Relaxed structures from a DFT study of the etch step (*N)2SiF2 + HF(g) + H2O(g) → (*N)SiF3 + *NH + H2O(g) (HF breaking the Si-N back bond, with H2O as the proton's relay; once the site has reacted with 1 HF; the site also has a dative bond to *NH2) on β-Si3N4(0001) with 6.0 OH and 6.0 NH per nm²

They can include metastable forms, forms that only their symmetry keeps from distorting, and reference structures, such as a clean host or a free molecule. Many lattices were held, and may come from another functional. Learned potentials proposed many of the starting structures, and made any amorphous part.

A slab (3 F, 39 H, 60 N, 9 O and 45 Si atoms), relaxed in r2SCAN+rVV10 with the first 60 atoms held:
156
Lattice="13.1581 0 0 -6.5791 11.3953 0 0 0 25" pbc="T T F"
H 10.907 0.976 6
H 6.859 1.361 6
H 1.971 1.461 6
H 4.328 4.775 6
H 0.28 5.159 6
H 8.55 5.26 6
H -2.251 8.573 6
H 6.859 8.958 6
H 1.971 9.058 6
H 4.546 1.866 6.36
H -0.657 2.727 6.36
H 9.269 3.005 6.359
H -2.033 5.664 6.36
H 5.922 6.525 6.36
H 2.689 6.803 6.359
H 4.546 9.463 6.36
H -0.657 10.323 6.36
H -3.89 10.602 6.359
N 8.772 0 7.197
Si 10.487 0.212 7.197
Si 7.731 1.379 7.197
Si 1.52 2.207 7.197
N -0.203 2.392 7.197
N 4.609 2.426 7.197
N 8.752 2.779 7.197
N 2.193 3.798 7.197
Si 3.908 4.011 7.197
Si 1.152 5.177 7.197
Si 8.099 6.006 7.197
N -1.97 6.225 7.197
N 6.376 6.191 7.197
N 2.173 6.577 7.197
N -4.386 7.597 7.197
Si -2.672 7.809 7.197
Si 7.731 8.975 7.197
Si 1.52 9.804 7.197
N -0.203 9.989 7.197
N 4.609 10.023 7.197
N -4.406 10.375 7.197
N 4.386 0 8.649
N 10.985 1.02 8.649
N 1.97 1.372 8.649
N 6.783 1.406 8.649
Si 5.059 1.591 8.649
Si -1.152 2.42 8.649
Si 9.251 3.586 8.649
N -2.193 3.799 8.649
N 4.406 4.818 8.649
N 0.203 5.205 8.649
N 8.549 5.171 8.649
Si -1.52 5.389 8.649
Si 5.427 6.218 8.649
Si 2.672 7.384 8.649
N 4.386 7.597 8.649
N -2.173 8.617 8.649
N 1.97 8.969 8.649
N 6.782 9.003 8.649
Si 5.059 9.188 8.649
Si -1.152 10.017 8.649
Si -3.908 11.183 8.649
N 8.754 0.014 10.101
Si 10.471 0.208 10.091
Si 7.734 1.411 10.102
N -0.222 2.395 10.111
N 4.601 2.417 10.09
N 8.761 2.811 10.107
Si 3.898 4.006 10.107
Si 1.159 5.187 10.113
Si 8.089 5.997 10.095
N -1.95 6.21 10.106
N 6.362 6.18 10.096
N 2.18 6.594 10.101
N 8.781 7.576 10.102
Si -2.666 7.793 10.092
Si 7.735 8.945 10.088
Si 1.504 9.822 10.085
N -0.216 9.991 10.088
N 4.619 10.026 10.098
N -4.348 10.308 10.062
Si 1.518 2.17 10.156
N 2.181 3.786 10.167
N 10.858 1.075 11.533
N 1.967 1.27 11.543
N 6.782 1.472 11.546
Si -1.206 2.395 11.527
N 8.577 5.203 11.542
Si 2.67 7.452 11.539
N -2.17 8.61 11.54
N 6.788 8.922 11.525
N 1.932 9.006 11.538
Si -3.83 11.165 11.453
Si 5.061 1.606 11.554
Si 9.248 3.617 11.578
N 4.379 4.831 11.56
N 0.231 5.255 11.586
Si -1.496 5.405 11.58
Si 5.421 6.227 11.56
N 4.382 7.615 11.632
Si 5.075 9.202 11.569
Si -1.136 9.992 11.553
N -2.15 11.383 11.642
N -2.175 3.811 11.7
F 13.077 0.005 12.083
H 0.712 3.048 12.77
N -0.04 2.347 12.908
N 6.445 6.203 12.914
N 4.48 10.053 12.94
N -4.531 10.474 12.949
Si 10.412 0.242 12.991
Si 1.007 0.78 13.047
Si 7.691 1.405 13.025
N 4.497 2.44 12.95
N 8.728 2.775 12.991
Si 3.911 4.052 13.022
Si 8.124 6.053 12.995
N -2.01 6.272 12.983
N 2.175 6.666 12.98
Si -2.681 7.853 13.015
Si 7.679 8.941 12.999
Si 1.532 9.842 13.013
N -0.173 10.01 12.972
N 8.719 0.041 13.134
Si 1.145 5.316 13.069
N -4.372 7.647 13.106
N 2.202 3.997 13.311
H 3.834 1.835 13.433
H -2.507 5.655 13.63
H 2.972 6.539 13.605
H 4.076 9.429 13.635
H -0.477 10.749 13.61
H 9.488 2.693 13.668
H -3.824 10.445 13.689
H -0.522 2.613 13.768
H 5.959 6.284 13.802
F 2.158 1.382 14.128
H 5.89 1.931 14.153
H 2.027 3.52 14.191
H -0.626 5.823 14.247
H 1.879 8.089 14.249
H -1.332 9.061 14.236
O 10.892 1.159 14.266
O 6.674 1.362 14.3
H 8.418 4.316 14.279
O 4.526 4.872 14.313
O 8.655 5.258 14.321
O -2.251 8.747 14.308
O 6.773 8.928 14.34
O 2.044 9.043 14.342
F 0.172 0.274 14.437
O 0.16 5.26 14.366
H 6.277 9.745 14.485
H 11.734 0.858 14.645
H 4.228 4.458 15.139
H 2.914 2.158 15.766
O 3.341 2.954 16.11
H 3.341 2.863 17.067

A slab (3 F, 39 H, 60 N, 9 O and 45 Si atoms), relaxed in r2SCAN+rVV10 with the first 60 atoms held:
156
Lattice="13.1581 0 0 -6.5791 11.3953 0 0 0 25" pbc="T T F"
H 10.907 0.976 6
H 6.859 1.361 6
H 1.971 1.461 6
H 4.328 4.775 6
H 0.28 5.159 6
H 8.55 5.26 6
H -2.251 8.573 6
H 6.859 8.958 6
H 1.971 9.058 6
H 4.546 1.866 6.36
H -0.657 2.727 6.36
H 9.269 3.005 6.359
H -2.033 5.664 6.36
H 5.922 6.525 6.36
H 2.689 6.803 6.359
H 4.546 9.463 6.36
H -0.657 10.323 6.36
H -3.89 10.602 6.359
N 8.772 0 7.197
Si 10.487 0.212 7.197
Si 7.731 1.379 7.197
Si 1.52 2.207 7.197
N -0.203 2.392 7.197
N 4.609 2.426 7.197
N 8.752 2.779 7.197
N 2.193 3.798 7.197
Si 3.908 4.011 7.197
Si 1.152 5.177 7.197
Si 8.099 6.006 7.197
N -1.97 6.225 7.197
N 6.376 6.191 7.197
N 2.173 6.577 7.197
N -4.386 7.597 7.197
Si -2.672 7.809 7.197
Si 7.731 8.975 7.197
Si 1.52 9.804 7.197
N -0.203 9.989 7.197
N 4.609 10.023 7.197
N -4.406 10.375 7.197
N 4.386 0 8.649
N 10.985 1.02 8.649
N 1.97 1.372 8.649
N 6.783 1.406 8.649
Si 5.059 1.591 8.649
Si -1.152 2.42 8.649
Si 9.251 3.586 8.649
N -2.193 3.799 8.649
N 4.406 4.818 8.649
N 0.203 5.205 8.649
N 8.549 5.171 8.649
Si -1.52 5.389 8.649
Si 5.427 6.218 8.649
Si 2.672 7.384 8.649
N 4.386 7.597 8.649
N -2.173 8.617 8.649
N 1.97 8.969 8.649
N 6.782 9.003 8.649
Si 5.059 9.188 8.649
Si -1.152 10.017 8.649
Si -3.908 11.183 8.649
Si 10.495 0.189 10.092
Si 7.75 1.375 10.087
Si 1.511 2.189 10.144
N -0.218 2.405 10.087
N 4.627 2.419 10.095
N 8.769 2.782 10.093
N 2.194 3.784 10.124
Si 3.909 3.999 10.094
Si 1.163 5.171 10.095
Si 8.081 6.013 10.096
N -1.954 6.215 10.099
N 6.357 6.197 10.097
N 2.175 6.582 10.095
N -4.383 7.599 10.121
Si -2.662 7.803 10.102
Si 7.745 8.994 10.097
Si 1.498 9.797 10.099
N -0.224 9.995 10.102
N 4.618 10.003 10.101
N -4.393 10.398 10.107
N 2.203 11.382 10.112
N 6.826 1.392 11.534
Si -1.203 2.425 11.488
N 4.38 4.826 11.53
N 8.509 5.17 11.545
N 1.932 8.955 11.547
N 6.791 8.997 11.542
N 11.007 0.988 11.551
N 1.894 1.371 11.623
Si 5.112 1.61 11.555
Si 9.228 3.605 11.554
N 10.948 3.81 11.635
N 0.224 5.171 11.553
Si -1.496 5.394 11.559
Si 5.407 6.206 11.556
Si 2.655 7.384 11.562
N -2.163 8.599 11.553
Si 5.077 9.169 11.557
Si -1.177 10.021 11.567
Si -3.92 11.22 11.587
N 4.39 0.03 11.657
N 4.374 7.594 11.661
N -0.212 2.44 12.945
N 4.757 2.557 12.94
N -4.421 10.296 12.935
Si 10.47 0.198 13.006
Si 7.746 1.338 13.002
N 8.768 2.716 12.955
Si 3.91 4.034 13.004
Si 1.18 5.104 13.015
Si 8.107 6.003 13.016
N -2.009 6.245 12.962
N 6.406 6.212 12.961
N 2.173 6.499 12.964
Si -2.692 7.828 13.022
Si 7.737 8.937 12.998
Si 1.522 9.795 13.01
N -0.175 10.016 12.972
N 4.572 10.016 12.979
N 8.769 7.576 13.149
N 2.201 11.367 13.121
N 2.216 3.739 13.184
Si 1.633 2.104 13.267
H -0.399 3.299 13.485
H -0.696 1.765 13.573
H 4.378 1.925 13.643
H 9.529 2.655 13.632
H -2.475 5.626 13.628
H 2.942 6.426 13.634
H 6.09 6.905 13.639
H 4.048 9.396 13.604
H -0.482 10.717 13.649
H -3.823 10.437 13.742
F 2.874 1.194 13.918
H 5.957 9.508 14.121
O 11.015 1.114 14.241
H -0.557 5.701 14.216
O 6.807 1.289 14.336
H 6.157 2.007 14.347
H 8.425 4.22 14.253
O 4.318 4.927 14.314
O 0.156 5.042 14.289
H 5.248 5.203 14.282
O 8.629 5.167 14.317
H 1.854 8.025 14.272
O -2.235 8.66 14.343
H -1.32 8.978 14.285
O 2.063 8.972 14.312
O 6.745 8.951 14.312
F 0.976 1.858 14.809
H 11.104 0.683 15.139
H -5.832 10.197 15.682
H 0.987 0.345 15.785
O -5.927 10.966 16.273
H 5.856 11.148 16.419
F 4.845 11.273 16.412

A slab (3 F, 39 H, 60 N, 9 O and 45 Si atoms), relaxed in r2SCAN+rVV10 with the first 60 atoms held:
156
Lattice="13.1581 0 0 -6.5791 11.3953 0 0 0 25" pbc="T T F"
H 10.907 0.976 6
H 6.859 1.361 6
H 1.971 1.461 6
H 4.328 4.775 6
H 0.28 5.159 6
H 8.55 5.26 6
H -2.251 8.573 6
H 6.859 8.958 6
H 1.971 9.058 6
H 4.546 1.866 6.36
H -0.657 2.727 6.36
H 9.269 3.005 6.359
H -2.033 5.664 6.36
H 5.922 6.525 6.36
H 2.689 6.803 6.359
H 4.546 9.463 6.36
H -0.657 10.323 6.36
H -3.89 10.602 6.359
N 8.772 0 7.197
Si 10.487 0.212 7.197
Si 7.731 1.379 7.197
Si 1.52 2.207 7.197
N -0.203 2.392 7.197
N 4.609 2.426 7.197
N 8.752 2.779 7.197
N 2.193 3.798 7.197
Si 3.908 4.011 7.197
Si 1.152 5.177 7.197
Si 8.099 6.006 7.197
N -1.97 6.225 7.197
N 6.376 6.191 7.197
N 2.173 6.577 7.197
N -4.386 7.597 7.197
Si -2.672 7.809 7.197
Si 7.731 8.975 7.197
Si 1.52 9.804 7.197
N -0.203 9.989 7.197
N 4.609 10.023 7.197
N -4.406 10.375 7.197
N 4.386 0 8.649
N 10.985 1.02 8.649
N 1.97 1.372 8.649
N 6.783 1.406 8.649
Si 5.059 1.591 8.649
Si -1.152 2.42 8.649
Si 9.251 3.586 8.649
N -2.193 3.799 8.649
N 4.406 4.818 8.649
N 0.203 5.205 8.649
N 8.549 5.171 8.649
Si -1.52 5.389 8.649
Si 5.427 6.218 8.649
Si 2.672 7.384 8.649
N 4.386 7.597 8.649
N -2.173 8.617 8.649
N 1.97 8.969 8.649
N 6.782 9.003 8.649
Si 5.059 9.188 8.649
Si -1.152 10.017 8.649
Si -3.908 11.183 8.649
Si 10.492 0.19 10.091
Si 7.748 1.374 10.088
Si 1.513 2.192 10.143
N -0.218 2.405 10.087
N 4.623 2.417 10.095
N 8.766 2.782 10.092
N 2.194 3.787 10.121
Si 3.909 3.998 10.092
Si 1.166 5.175 10.094
Si 8.084 6.013 10.092
N -1.953 6.214 10.1
N 6.361 6.197 10.093
N 2.179 6.586 10.098
N -4.38 7.598 10.12
Si -2.66 7.802 10.102
Si 7.745 8.99 10.098
Si 1.497 9.796 10.101
N -0.225 9.996 10.102
N 4.626 10.007 10.104
N -4.4 10.399 10.111
N 2.2 11.382 10.11
N 10.983 1.006 11.542
N 6.818 1.395 11.533
Si -1.206 2.421 11.486
N 4.386 4.826 11.526
N 8.515 5.166 11.537
Si 5.408 6.209 11.546
N 6.795 8.969 11.548
N 1.897 1.38 11.625
Si 5.104 1.605 11.554
Si 9.23 3.6 11.551
N 10.951 3.81 11.637
N 0.227 5.175 11.553
Si -1.492 5.391 11.558
Si 2.662 7.394 11.565
N -2.162 8.599 11.553
N 1.934 8.959 11.55
Si 5.08 9.182 11.569
Si -1.175 10.022 11.57
Si -3.93 11.223 11.592
N 4.382 0.025 11.664
N 4.382 7.599 11.664
N -0.213 2.426 12.947
N 4.738 2.548 12.939
N 4.608 10.071 12.946
N -4.449 10.302 12.944
Si 10.462 0.207 13
Si 7.737 1.342 13.002
N 8.757 2.726 12.956
Si 3.912 4.037 12.997
Si 1.183 5.116 13.014
Si 8.114 5.994 13.002
N -2.001 6.241 12.964
N 6.411 6.203 12.95
N 2.178 6.506 12.964
Si -2.679 7.823 13.02
Si 7.742 8.924 12.987
Si 1.533 9.795 13.021
N -0.172 10.017 12.971
N 8.782 7.566 13.144
N 2.192 11.376 13.124
N 2.22 3.754 13.171
Si 1.631 2.128 13.269
H -0.405 3.284 13.489
H -0.695 1.75 13.576
H 4.351 1.918 13.639
H 9.528 2.643 13.62
H -2.469 5.621 13.627
H 2.941 6.444 13.641
H 6.068 6.894 13.614
H -0.476 10.72 13.646
H 4.455 9.491 13.766
H -3.862 10.455 13.757
F 2.834 1.184 13.929
O 10.978 1.153 14.23
H 8.432 4.216 14.243
H -0.554 5.705 14.212
O 6.793 1.303 14.334
H 6.133 2.013 14.324
O 4.336 4.923 14.309
O 0.161 5.048 14.288
H 5.269 5.186 14.259
O 8.618 5.168 14.318
H 1.83 8.033 14.294
O -2.233 8.656 14.344
H -1.323 8.991 14.28
O 2.037 8.979 14.335
O 6.776 8.885 14.35
F 0.997 1.996 14.842
H 7.197 8.364 15.047
H 10.932 0.801 15.163
H 6.853 10.456 15.342
H 0.696 0.52 15.714
O -6.268 11.095 16.079
H 5.551 11.353 16.445
F 11.147 0.159 16.563

A slab (3 F, 39 H, 60 N, 9 O and 45 Si atoms), relaxed in r2SCAN+rVV10 with the first 60 atoms held:
156
Lattice="13.1581 0 0 -6.5791 11.3953 0 0 0 25" pbc="T T F"
H 10.907 0.976 6
H 6.859 1.361 6
H 1.971 1.461 6
H 4.328 4.775 6
H 0.28 5.159 6
H 8.55 5.26 6
H -2.251 8.573 6
H 6.859 8.958 6
H 1.971 9.058 6
H 4.546 1.866 6.36
H -0.657 2.727 6.36
H 9.269 3.005 6.359
H -2.033 5.664 6.36
H 5.922 6.525 6.36
H 2.689 6.803 6.359
H 4.546 9.463 6.36
H -0.657 10.323 6.36
H -3.89 10.602 6.359
N 8.772 0 7.197
Si 10.487 0.212 7.197
Si 7.731 1.379 7.197
Si 1.52 2.207 7.197
N -0.203 2.392 7.197
N 4.609 2.426 7.197
N 8.752 2.779 7.197
N 2.193 3.798 7.197
Si 3.908 4.011 7.197
Si 1.152 5.177 7.197
Si 8.099 6.006 7.197
N -1.97 6.225 7.197
N 6.376 6.191 7.197
N 2.173 6.577 7.197
N -4.386 7.597 7.197
Si -2.672 7.809 7.197
Si 7.731 8.975 7.197
Si 1.52 9.804 7.197
N -0.203 9.989 7.197
N 4.609 10.023 7.197
N -4.406 10.375 7.197
N 4.386 0 8.649
N 10.985 1.02 8.649
N 1.97 1.372 8.649
N 6.783 1.406 8.649
Si 5.059 1.591 8.649
Si -1.152 2.42 8.649
Si 9.251 3.586 8.649
N -2.193 3.799 8.649
N 4.406 4.818 8.649
N 0.203 5.205 8.649
N 8.549 5.171 8.649
Si -1.52 5.389 8.649
Si 5.427 6.218 8.649
Si 2.672 7.384 8.649
N 4.386 7.597 8.649
N -2.173 8.617 8.649
N 1.97 8.969 8.649
N 6.782 9.003 8.649
Si 5.059 9.188 8.649
Si -1.152 10.017 8.649
Si -3.908 11.183 8.649
Si 10.492 0.19 10.09
Si 7.748 1.375 10.088
Si 1.513 2.19 10.144
N -0.218 2.406 10.085
N 4.622 2.417 10.095
N 8.767 2.782 10.092
N 2.194 3.785 10.124
Si 3.909 3.999 10.094
Si 1.166 5.174 10.095
Si 8.083 6.013 10.093
N -1.952 6.216 10.099
N 6.359 6.196 10.095
N 2.179 6.585 10.098
N -4.38 7.597 10.117
Si -2.661 7.803 10.101
Si 7.745 8.989 10.098
Si 1.497 9.796 10.101
N -0.225 9.997 10.102
N 4.626 10.008 10.102
N -4.398 10.398 10.111
N 2.2 11.381 10.111
N 10.984 1.008 11.544
N 6.818 1.396 11.533
Si -1.209 2.428 11.479
N 4.383 4.827 11.528
N 8.513 5.167 11.539
N 1.932 8.957 11.55
N 6.796 8.971 11.546
N 1.893 1.374 11.626
Si 5.104 1.606 11.555
Si 9.229 3.603 11.551
N 10.949 3.814 11.634
N 0.227 5.174 11.553
Si -1.492 5.395 11.558
Si 5.409 6.209 11.552
Si 2.662 7.392 11.565
N -2.161 8.599 11.552
Si 5.083 9.18 11.564
Si -1.175 10.022 11.569
Si -3.93 11.217 11.595
N 4.382 0.026 11.665
N 4.381 7.599 11.664
N -0.216 2.441 12.938
N 4.743 2.551 12.94
N 4.594 10.067 12.941
N -4.451 10.3 12.949
Si 10.456 0.203 12.994
Si 7.736 1.344 13.002
N 8.762 2.72 12.954
Si 3.911 4.036 13.001
Si 1.183 5.113 13.015
Si 8.113 5.997 13.007
N -2 6.242 12.965
N 6.41 6.201 12.956
N 2.18 6.503 12.965
Si -2.681 7.825 13.02
Si 7.736 8.918 12.996
Si 1.531 9.796 13.017
N -0.171 10.019 12.97
N 8.784 7.566 13.136
N 2.189 11.378 13.122
N 2.216 3.746 13.18
Si 1.631 2.117 13.266
H -0.403 3.301 13.478
H -0.708 1.768 13.553
H 4.354 1.92 13.638
H 9.509 2.678 13.646
H -2.474 5.623 13.625
H 2.945 6.437 13.639
H 6.089 6.904 13.621
H -0.479 10.719 13.647
H 4.39 9.463 13.733
H -3.858 10.447 13.76
F 2.848 1.192 13.929
H -0.56 5.702 14.205
O 10.979 1.108 14.267
O 6.796 1.308 14.337
H 6.133 2.015 14.324
H 8.407 4.227 14.269
O 4.327 4.925 14.312
O 0.156 5.046 14.287
H 5.255 5.204 14.265
O 8.629 5.17 14.318
H 1.842 8.035 14.291
O -2.23 8.66 14.341
O 6.717 8.872 14.296
H -1.319 8.987 14.276
O 2.045 8.983 14.333
F 0.973 1.926 14.826
H 11.403 0.63 15.012
H 6.354 10.545 14.985
H 7.113 8.636 15.159
H 0.294 0.493 15.584
O 6.248 11.153 15.749
H 6.882 9.988 16.699
F 7.272 9.135 16.902

A slab (3 F, 39 H, 60 N, 9 O and 45 Si atoms), relaxed in r2SCAN+rVV10 with the first 60 atoms held:
156
Lattice="13.1581 0 0 -6.5791 11.3953 0 0 0 25" pbc="T T F"
H 10.907 0.976 6
H 6.859 1.361 6
H 1.971 1.461 6
H 4.328 4.775 6
H 0.28 5.159 6
H 8.55 5.26 6
H -2.251 8.573 6
H 6.859 8.958 6
H 1.971 9.058 6
H 4.546 1.866 6.36
H -0.657 2.727 6.36
H 9.269 3.005 6.359
H -2.033 5.664 6.36
H 5.922 6.525 6.36
H 2.689 6.803 6.359
H 4.546 9.463 6.36
H -0.657 10.323 6.36
H -3.89 10.602 6.359
N 8.772 0 7.197
Si 10.487 0.212 7.197
Si 7.731 1.379 7.197
Si 1.52 2.207 7.197
N -0.203 2.392 7.197
N 4.609 2.426 7.197
N 8.752 2.779 7.197
N 2.193 3.798 7.197
Si 3.908 4.011 7.197
Si 1.152 5.177 7.197
Si 8.099 6.006 7.197
N -1.97 6.225 7.197
N 6.376 6.191 7.197
N 2.173 6.577 7.197
N -4.386 7.597 7.197
Si -2.672 7.809 7.197
Si 7.731 8.975 7.197
Si 1.52 9.804 7.197
N -0.203 9.989 7.197
N 4.609 10.023 7.197
N -4.406 10.375 7.197
N 4.386 0 8.649
N 10.985 1.02 8.649
N 1.97 1.372 8.649
N 6.783 1.406 8.649
Si 5.059 1.591 8.649
Si -1.152 2.42 8.649
Si 9.251 3.586 8.649
N -2.193 3.799 8.649
N 4.406 4.818 8.649
N 0.203 5.205 8.649
N 8.549 5.171 8.649
Si -1.52 5.389 8.649
Si 5.427 6.218 8.649
Si 2.672 7.384 8.649
N 4.386 7.597 8.649
N -2.173 8.617 8.649
N 1.97 8.969 8.649
N 6.782 9.003 8.649
Si 5.059 9.188 8.649
Si -1.152 10.017 8.649
Si -3.908 11.183 8.649
Si 10.504 0.187 10.099
Si 7.746 1.378 10.09
Si 1.515 2.19 10.134
N -0.221 2.402 10.107
N 4.62 2.422 10.092
N 8.762 2.784 10.09
N 2.184 3.786 10.13
Si 3.902 4.002 10.099
Si 1.158 5.178 10.092
Si 8.079 6.012 10.096
N -1.963 6.218 10.087
N 6.349 6.178 10.106
N 2.176 6.583 10.093
N -4.385 7.596 10.11
Si -2.668 7.804 10.098
Si 7.741 8.985 10.1
Si 1.503 9.798 10.1
N -0.217 9.998 10.097
N 4.63 10.005 10.109
N -4.385 10.379 10.09
N 2.207 11.387 10.127
N 6.812 1.411 11.536
Si 5.095 1.604 11.549
Si -1.221 2.445 11.505
Si 9.211 3.616 11.545
N 0.202 5.192 11.54
N 8.535 5.188 11.536
Si -1.521 5.406 11.545
N -2.143 8.584 11.546
N 1.932 8.954 11.549
N 4.401 0.021 11.635
N 11.005 1.003 11.569
N 1.919 1.343 11.592
N 10.929 3.822 11.619
N 4.338 4.809 11.56
Si 5.402 6.182 11.576
Si 2.671 7.39 11.554
N 6.812 8.995 11.553
Si 5.1 9.167 11.574
Si -1.168 10.009 11.56
Si -3.896 11.176 11.559
N 4.383 7.59 11.654
N 4.643 2.488 12.949
N 8.751 2.722 12.941
N 6.418 6.158 12.937
N 2.186 6.489 12.948
N -4.303 10.231 12.896
Si 10.45 0.19 12.996
Si 7.728 1.349 13.003
N -0.287 2.587 13.025
Si 3.834 3.992 13.013
Si 1.161 5.121 12.987
Si 8.099 6.002 13.016
N -2.013 6.241 12.965
Si -2.697 7.836 13.023
Si 7.755 8.943 13.024
Si 1.525 9.791 13.014
N -0.173 10.015 12.968
N 4.566 10.041 12.954
N 8.774 7.564 13.143
N 2.181 11.376 13.146
Si 1.484 1.953 13.178
N 2.104 3.687 13.201
H -0.43 3.524 13.413
H 4.216 1.844 13.613
H 9.5 2.695 13.629
H -2.526 5.623 13.597
H 2.963 6.401 13.606
H -0.483 10.719 13.639
H -0.802 1.984 13.689
H 4.256 9.41 13.69
F 0.631 0.66 13.843
H 5.919 6.261 13.814
H -3.857 10.504 13.765
H -0.607 5.796 14.097
H 1.861 8.007 14.237
H -1.283 8.963 14.247
O 10.938 1.13 14.274
O 6.774 1.324 14.328
F 2.64 1.533 14.298
H 6.074 1.996 14.279
H 8.353 4.237 14.286
O 4.286 4.953 14.258
O 0.132 5.169 14.277
O 8.63 5.165 14.319
O 2.037 8.959 14.323
O -2.188 8.626 14.351
O 6.831 9.013 14.363
H 6.403 9.874 14.451
H 10.714 0.81 15.153
H 1.861 3.618 15.217
H 4.266 4.622 15.184
O 1.695 3.706 16.179
H 1.08 4.45 16.22
H 3.077 3.944 16.657
F 4.048 4.099 16.736

A slab (3 F, 39 H, 60 N, 9 O and 45 Si atoms), relaxed in r2SCAN+rVV10 with the first 60 atoms held:
156
Lattice="13.1581 0 0 -6.5791 11.3953 0 0 0 27.5" pbc="T T F"
H 10.907 0.976 6
H 6.859 1.361 6
H 1.971 1.461 6
H 4.328 4.775 6
H 0.28 5.159 6
H 8.55 5.26 6
H -2.251 8.573 6
H 6.859 8.958 6
H 1.971 9.058 6
H 4.546 1.866 6.36
H -0.657 2.727 6.36
H 9.269 3.005 6.359
H -2.033 5.664 6.36
H 5.922 6.525 6.36
H 2.689 6.803 6.359
H 4.546 9.463 6.36
H -0.657 10.323 6.36
H -3.89 10.602 6.359
N 8.772 0 7.197
Si 10.487 0.212 7.197
Si 7.731 1.379 7.197
Si 1.52 2.207 7.197
N -0.203 2.392 7.197
N 4.609 2.426 7.197
N 8.752 2.779 7.197
N 2.193 3.798 7.197
Si 3.908 4.011 7.197
Si 1.152 5.177 7.197
Si 8.099 6.006 7.197
N -1.97 6.225 7.197
N 6.376 6.191 7.197
N 2.173 6.577 7.197
N -4.386 7.597 7.197
Si -2.672 7.809 7.197
Si 7.731 8.975 7.197
Si 1.52 9.804 7.197
N -0.203 9.989 7.197
N 4.609 10.023 7.197
N -4.406 10.375 7.197
N 4.386 0 8.649
N 10.985 1.02 8.649
N 1.97 1.372 8.649
N 6.783 1.406 8.649
Si 5.059 1.591 8.649
Si -1.152 2.42 8.649
Si 9.251 3.586 8.649
N -2.193 3.799 8.649
N 4.406 4.818 8.649
N 0.203 5.205 8.649
N 8.549 5.171 8.649
Si -1.52 5.389 8.649
Si 5.427 6.218 8.649
Si 2.672 7.384 8.649
N 4.386 7.597 8.649
N -2.173 8.617 8.649
N 1.97 8.969 8.649
N 6.782 9.003 8.649
Si 5.059 9.188 8.649
Si -1.152 10.017 8.649
Si -3.908 11.183 8.649
Si 10.494 0.187 10.088
Si 7.746 1.372 10.092
Si 1.514 2.191 10.141
N -0.22 2.403 10.093
N 4.627 2.423 10.096
N 8.767 2.78 10.097
N 2.191 3.787 10.117
Si 3.906 4.001 10.088
Si 1.162 5.172 10.092
Si 8.085 6.013 10.095
N -1.96 6.209 10.101
N 6.361 6.198 10.094
N 2.173 6.584 10.094
N -4.382 7.598 10.114
Si -2.663 7.802 10.102
Si 7.746 8.994 10.097
Si 1.496 9.798 10.096
N -0.225 9.996 10.101
N 4.622 10.006 10.101
N -4.395 10.4 10.11
N 2.204 11.382 10.109
N 6.819 1.372 11.537
Si -1.198 2.42 11.499
N 4.364 4.852 11.512
N 0.217 5.168 11.548
N 8.515 5.169 11.544
N 1.932 8.957 11.542
N 6.795 8.988 11.539
N 11.005 0.99 11.554
N 1.909 1.384 11.617
Si 5.107 1.612 11.56
Si 9.217 3.599 11.563
Si -1.505 5.389 11.562
Si 5.413 6.215 11.551
Si 2.659 7.39 11.554
N -2.166 8.6 11.551
Si 5.087 9.172 11.556
Si -1.181 10.023 11.567
Si -3.924 11.221 11.595
N 4.387 0.03 11.661
N 10.946 3.799 11.659
N 4.376 7.601 11.661
N 4.789 2.605 12.913
N -4.452 10.311 12.943
Si 10.445 0.184 12.976
Si 7.713 1.333 13.019
N -0.194 2.403 12.963
N 8.732 2.716 12.968
Si 3.92 4.052 12.975
Si 1.175 5.119 13.001
Si 8.104 6.005 13.013
N -2.007 6.245 12.966
N 6.403 6.199 12.958
N 2.162 6.519 12.961
Si -2.695 7.83 13.022
Si 7.728 8.933 13.01
Si 1.515 9.79 13.003
N -0.181 10.001 12.973
N 4.574 10.027 12.968
N 8.77 7.575 13.137
N 2.19 11.364 13.104
N 2.227 3.769 13.157
Si 1.675 2.128 13.257
H -0.393 3.246 13.523
H -0.618 1.697 13.584
H 9.491 2.675 13.647
H -2.484 5.627 13.625
H 2.941 6.433 13.616
H 6.091 6.896 13.635
H 4.081 9.392 13.6
H -0.479 10.709 13.648
H 4.667 2.036 13.741
H -3.911 10.501 13.78
F 2.902 1.218 13.893
H -0.56 5.696 14.204
H 1.864 8.025 14.249
H 6.03 9.527 14.243
O 10.981 1.099 14.251
O 6.808 1.152 14.347
H 8.368 4.24 14.285
O 0.164 5.048 14.287
O 4.269 4.955 14.312
O 8.625 5.175 14.321
O -2.229 8.651 14.347
O 6.739 8.868 14.313
H -1.322 8.988 14.266
O 2.064 8.974 14.311
H 5.214 5.152 14.39
F 1.073 2.033 14.846
H 6.342 1.838 14.866
H 10.766 0.781 15.134
H 3.129 4.025 15.805
H 2.459 2.644 15.952
F 5.499 2.693 15.974
H 4.517 2.825 16.138
O 3.155 3.211 16.33
